DFT (PBEsol) run on Ba2CdB2O6, (100) film, about 8 Å thick, with Sr for the outermost Ba finished: ionization potential = 4.77 eV
DFT (PBEsol) run on monoclinic Hf3Ta4C7 (No. 12), neutral V_Ta center (site 2 of 2), 42-atom cell finished: density of states within about 0.4 eV of the Fermi level = 0.218 states/eV per atom
mBEEF run on tetragonal Ru2Al3 (No. 139), Pt_Al center (next to 6 Al and 8 Ru), 16.7% Pt finished: density of states within about 0.4 eV of the Fermi level = 0.389 states/eV per atom
PBEsol+D3(BJ) run on orthorhombic KH2N (010) surface (No. 18), 10.5 Å film (remark: doubtful: it includes the strain energy of another functional's geometry) finished: surface energy = 0.29 J/m²
MEAM (force field) run on V5Co (Cmmm) finished: lowest optical phonon at the zone centre (negative if imaginary) = 118.0 cm⁻¹
r2SCAN+SOC run on TaCuAl6 (P4/mmm), neutral Cu vacancy, 32-atom cell finished: density of states within about 0.4 eV of the Fermi level = 0.489 states/eV per atom
rMS-RPBEl run on monoclinic Ni4Au2Si7 (001) surface (No. 12), 7.5 Å film finished: work function = 4.88 eV
DFT (PBEsol) run on monoclinic barium tungstate (BaWO4) (No. 15), Ca_W center, 1 in 4 finished: net spin moment of the cell = 0.000 μB, largest spin moment on one atom = 0.842 μB
r2SCAN+SOC run on monoclinic Ir3Ni7 (No. 12) finished: density of states within about 0.4 eV of the Fermi level = 1.542 states/eV per atom
DFT (PBEsol) run on tetragonal NbMo8 (110) surface (No. 139), 20.0 Å film finished: density of states within about 0.2 eV of the Fermi level = 0.679 states/eV per atom
r2SCAN meta-GGA run on orthorhombic YAlC (110) surface (No. 63), 13.0 Å film finished: density of states within about 0.2 eV of the Fermi level = 0.445 states/eV per atom
HSE12s run on tetragonal ScPtAg (No. 129), neutral Sc_Ag center, 24-atom cell finished: density of states within about 0.4 eV of the Fermi level = 0.456 states/eV per atom
r2SCAN+D3(BJ)-ATM run on GaAl2As2Sb (Imm2), (010) surface, 6.2 Å film finished: ionization potential = 4.86 eV
rev-vdW-DF2 run on orthorhombic Bi2S2Se (100) surface (No. 71), 12.2 Å film (remark: doubtful: it includes the strain energy of another functional's geometry) finished: surface energy = 0.42 J/m²
HSE06 hybrid DFT run on tetragonal KNaWO2F4 (No. 129) finished: calculated widest gap near the Fermi level = 4.140 eV, calculated gap between filled and empty levels = 4.140 eV
HSE06 hybrid DFT run on orthorhombic YRhGe (No. 62), neutral Ge_Rh center, 24-atom cell, from the pure elements (remark: doubtful: it includes the strain energy of another functional's geometry) finished: defect formation energy = 1.81 eV
DFT (PBEsol) run on Au4Ag3Cd2 (C2/m) finished: volume = 17.3 Å³ per atom
HSE06+BSE run on TiCl2 (R3m), sheet, 2 layers finished: binding energy of the lowest direct exciton = 0.525 eV, energy of the lowest bright exciton = 1.130 eV
DFT (PBEsol) run on monoclinic Ta6CoC3S6 (No. 12), neutral V_Ta center (6-fold site), 32-atom cell finished: density of states within about 0.4 eV of the Fermi level = 0.385 states/eV per atom, net spin moment of the cell = 0.000 μB, largest spin moment on one atom = 0.000 μB
r2SCAN meta-GGA run on FeCo3 (R-3m), (11-20) surface, 3.7 Å film finished: density of states within about 0.2 eV of the Fermi level = 0.795 states/eV per atom, spin polarisation near the Fermi level = -63.76 %, largest spin moment on one atom = 3.212 μB
MACE-MPA-0 (machine-learned potential) run on YRuCo2Ga4 (R-3m) finished: volume = 15.8 Å³ per atom
r2SCAN meta-GGA run on tetragonal Zr4AlAs (No. 124), neutral V_Zr center, 24-atom cell finished: density of states within about 0.4 eV of the Fermi level = 0.785 states/eV per atom
r2SCAN meta-GGA run on Li2IrCl6 (R-3), sheet, 1 layer finished: density of states within about 0.2 eV of the Fermi level = 0.422 states/eV per atom, spin polarisation near the Fermi level = -90.76 %, largest spin moment on one atom = 0.599 μB
HSE06 hybrid DFT run on L12 Pd3Sn (Pm-3m), Pb substituting for Sn, 1 in 8 finished: substitution energy = 0.80 eV
HSE06 hybrid DFT run on orthorhombic magnesium silicon nitride, Be_Mg center, 1 in 8 finished: lattice constant a = 5.243 Å, lattice constant b = 6.375 Å, lattice constant c = 4.935 Å, mean distance from the doped site to its 4 nearest neighbours = 1.897 Å, change in volume per atom = -2.474 %
HSE06 hybrid DFT run on hexagonal Y3IrPd2Al3 (No. 189) finished: calculated band gap = 0.00 eV
DFT (PBEsol) run on orthorhombic Sc2MnRh3 (010) surface (No. 65), 19.7 Å film finished: density of states within about 0.2 eV of the Fermi level = 0.488 states/eV per atom, spin polarisation near the Fermi level = 15.78 %, largest spin moment on one atom = 3.776 μB
r2SCAN meta-GGA run on trigonal ordered NaTaSe0.5S1.5 (11-20) surface (No. 156), 8.5 Å film finished: work function = 3.53 eV
HSE06 hybrid DFT run on tetragonal ScPd4As2 (001) surface (No. 136), 8.0 Å film finished: work function = 4.79 eV
r2SCAN meta-GGA run on trigonal ordered Ga0.25Al0.75As0.5Sb0.5 (11-20) surface (No. 156), 6.3 Å film finished: ionization potential = 5.33 eV
r2SCAN meta-GGA run on cubic PbSO (No. 198) (remark: doubtful: the cell and its end members may not have kept one structure) finished: energy of mixing from PbO2 and PbS2 in the Pa-3 structure = 281.0 meV/atom
DFT (PBEsol) run on Ta4WSe10, Sb_Ta center (site 4 of 4) in a sheet, 1 in 8 finished: substitution energy = 3.18 eV